DFT results

At the r2SCAN level, AcMgTlH (P4/nmm, no. 129) shows a mean Bader effective charge Q_B of Ac of 1.70 e, a mean Bader effective charge Q_B of Mg of 1.33 e, a mean Bader effective charge Q_B of Tl of -2.30 e and a mean Bader effective charge Q_B of H of -0.74 e.

According to r2SCAN shifted to the HSE06 gap, LiSr2ReO6 (I4/m) has a photon energy hν at the 1 per micron onset of direct absorption of 3.64 eV, a calculated offset of the absorption onset above the band gap of 0.35 eV, a photon energy hν at the 10 per micron onset of direct absorption of 3.88 eV, an α_dir(589 nm) of 0.00 per μm and a limiting efficiency of a 0.5-micrometre-thick solar cell based on the direct absorption spectrum of 1.0 %.